Calculated properties

Calculations on triclinic HfZrTiTe5S (P1, no. 1) with LDA (remark: doubtful: it includes the strain energy of another functional's geometry) yield an enthalpy of mixing ΔH_mix from the P312 end members HfZrTiS6 and HfZrTiTe6 of 11.74 meV atom⁻¹.